Within r2SCAN+U, monoclinic PbCo₂(HPO₄)(PO₄)(OH)·H₂O in P2₁/m is found to have a 300 K effective density of valence-band states NV of 9.5e+20 per cm³, a valence-band separation Ev1 − Ev2 within the VBM spin channel of 0.06 eV and an energy separation between the spin-up and spin-down valence-band maxima of 0.00 eV.
Within r2SCAN+rVV10, triclinic Eu(H₂PO₄)₂·H₂O in P1̄ is found to have a 300 K effective density of valence-band states NV of 7.1e+21 per cm³ and a valence-band separation Ev1 − Ev2 within the VBM spin channel of 0.00 eV.
SrUP2S8 in P42/mbc was studied in r2SCAN+rVV10, where its 300 K effective density of valence-band states NV equals 4.8e+20 per cm³, its valence-band separation Ev1 − Ev2 within the VBM spin channel equals 0.00 eV and its energy separation between the spin-up and spin-down valence-band maxima equals 0.62 eV.
Within r2SCAN+U, rhombohedral F₁₂Fr₂KMo₃ in R3̄m is found to have a 300 K effective density of valence-band states NV of 4e+20 per cm³, a valence-band separation Ev1 − Ev2 within the VBM spin channel of 0.25 eV and an energy separation between the spin-up and spin-down valence-band maxima of 0.32 eV.
monoclinic AmCNa₂O₇P in P2₁/m was studied in r2SCAN meta-GGA, where its 300 K effective density of valence-band states NV equals 2.7e+20 per cm³, its valence-band separation Ev1 − Ev2 within the VBM spin channel equals 0.00 eV and its energy separation between the spin-up and spin-down valence-band maxima equals 1.69 eV.
Within r2SCAN+U, triclinic CoCr₃O₁₂Y₄ in P1̄ is found to have a 300 K effective density of valence-band states NV of 1.5e+20 per cm³, a valence-band separation Ev1 − Ev2 within the VBM spin channel of 0.04 eV and an energy separation between the spin-up and spin-down valence-band maxima of 0.05 eV.
Within r2SCAN+U, triclinic F₂OV in P1 is found to have a 300 K effective density of valence-band states NV of 5.8e+20 per cm³, a valence-band separation Ev1 − Ev2 within the VBM spin channel of 0.02 eV and an energy separation between the spin-up and spin-down valence-band maxima of 1.74 eV.
Within r2SCAN meta-GGA, monoclinic Am₃O₆Ta in P2₁/c is found to have a 300 K effective density of valence-band states NV of 1.5e+21 per cm³ and a valence-band separation Ev1 − Ev2 within the VBM spin channel of 0.00 eV.
trigonal CrMo₂O₈Rb in P3̄ was studied in r2SCAN+U, where its 300 K effective density of valence-band states NV equals 4.7e+20 per cm³, its valence-band separation Ev1 − Ev2 within the VBM spin channel equals 0.04 eV and its energy separation between the spin-up and spin-down valence-band maxima equals 1.06 eV.
Within r2SCAN+U+rVV10, monoclinic Cl₈Fe₂NiTl in Cm is found to have a 300 K effective density of valence-band states NV of 8.7e+20 per cm³, a valence-band separation Ev1 − Ev2 within the VBM spin channel of 1.07 eV and an energy separation between the spin-up and spin-down valence-band maxima of 0.85 eV.
Within r2SCAN+rVV10, C26H32N6NiO8 in P-1 is found to have a 300 K effective density of valence-band states NV of 1.1e+20 per cm³, a valence-band separation Ev1 − Ev2 within the VBM spin channel of 0.32 eV and an energy separation between the spin-up and spin-down valence-band maxima of 0.31 eV.
Within r2SCAN+U, hexagonal CoLi₈O₆ in P6₃cm is found to have a 300 K effective density of valence-band states NV of 5e+20 per cm³, a valence-band separation Ev1 − Ev2 within the VBM spin channel of 0.00 eV and an energy separation between the spin-up and spin-down valence-band maxima of 0.01 eV.